Simulation summary

| Formula | Symmetry | System | Functional | Remark | Result |
|---|---|---|---|---|---|
| RbLiRhF6 | P312 | (11-20) surface, 10.5 Å film | SevenNet-0+D3(BJ) (machine-learned potential) | - | surface energy per unit area 0.7 J m-2 |
| UNiPt4 | F-43m | - | PBEsol | - | density ρ 18.07 g/cm3; avg. NN distance rNN 2.738 Å; cell parameter a 7.343 Å; mean bond length at the Pt site for 6-fold coordination 2.596 Å; mean bond length at the Ni site for 6-fold coordination 3.043 Å |
| LaIr₂Ga₂ | No. 129 | - | MS-PBEl | doubtful: it includes the strain energy of another functional's geometry | ΔHf -0.7 eV atom⁻¹ |
| W₂SeTe₃ | No. 187 | neutral selenium on the tellurium site (Se_Te) (site 2 of 3), relative to the pure elements, supercell of 48 atoms | LDA | doubtful: it includes the strain energy of another functional's geometry | defect formation energy -0.6 eV |
| Hf3Ni2Si4 | C2/m | (110) surface, 10.7 Å film | r2SCAN | - | work function Φ 3.7 eV |
| PdAgS4 | P2/c | neutral Pd vacancy, 24-atom cell | WC | doubtful: the cell's symmetry or starting geometry may have kept it from a lower structure | average DOS within approximately ±0.4 eV of the Fermi level 0.510 states/eV per atom |
| Mg₂PdBi | No. 123 | - | HSE06 | - | average DOS within approximately ±0.4 eV of the Fermi level 0.308 states/eV per atom |
| CaMg₄Au₂ | No. 136 | (001) facet, slab thickness = 4.4 Å | r2SCAN | - | calculated E_gap 0.0 eV |
| Ta₂V₂C₃ | No. 2 | - | PBEsol | - | average DOS within approximately ±0.4 eV of the Fermi level 0.484 states/eV per atom |
| Zr₂Ti₃N₅ | No. 71 | (010) facet, slab thickness = 4.4 Å | HSE06 | - | calculated E_gap 0.0 eV |
| Ti₂ZnN | No. 194 | arsenic on the nitrogen site (As_N), 1 out of 8 | SG4 | - | average DOS within approximately ±0.4 eV of the Fermi level 0.593 states/eV per atom |
| NbMoS₂Se₂ | No. 187 | neutral molybdenum vacancy defect (Vac_Mo), relative to the pure elements, supercell of 24 atoms | r²SCAN+D3(BJ) | - | defect formation energy 5.5 eV |
| ScZnGa₅ | No. 123 | neutral gallium on the zinc site (Ga_Zn), simulation box of 28 atoms | HISS | - | average DOS within approximately ±0.4 eV of the Fermi level 0.290 states/eV per atom |
| WCu₄Al₃ | - | (110) film, thickness of about 8 Å, with substitution of the outermost Al by Pt | PBEsol | - | avg. NN distance rNN 2.511 Å; height difference Δz between the highest and lowest atoms 6.372 Å; separation between a replacement atom and the closest atom in the rest of the thin film 2.523 Å |
| Ti₃MoRh | No. 63 | - | vdW-DF-C09 | doubtful: it includes the strain energy of another functional's geometry | ΔHf -0.5 eV atom⁻¹ |
| Ti3Pd5 | P4/mmm | - | HISS | - | average DOS within approximately ±0.4 eV of the Fermi level 0.431 states/eV per atom |
| Ti₅As₂S | No. 55 | oxygen on the sulfur site (O_S), 1 out of 4 | r2SCAN | - | energy of substitution -1.8 eV |
| TiCu₄ | No. 62 | - | EAM (force field) | - | average volume per atom 13 A^3/atom |
| Al₃Ga₅As₇Sb | No. 6 | - | PBEsol | doubtful: the gap is so narrow that the bands may be inverted | electron effective mass 0.04 m0 |
| LaScCu₄ | No. 191 | (101̄0) facet, slab thickness = 3.7 Å | HSE06 | doubtful | average DOS within approximately ±0.2 eV of the Fermi level 0.678 states/eV per atom |
| TaRuCoZn | F-43m | (110) surface, 12.7 Å film | BLYP | - | calculated E_gap 0.0 eV |
| RbKCl₂ | No. 225 | - | PBEsol+D3 | - | directional harmonic mean hole mass ⟨1/mh*⟩⁻¹ 1.971 m0 |
| RuIr7 | Fm-3m | neutral Ru vacancy, 32-atom cell | PBEsol | - | average DOS within approximately ±0.4 eV of the Fermi level 0.910 states/eV per atom |
| Sn₂Ge₅Si₉ | No. 1 | - | optB88-vdW | - | calculated largest gap near EF 0.253 eV; calculated HOMO-LUMO gap 0.253 eV |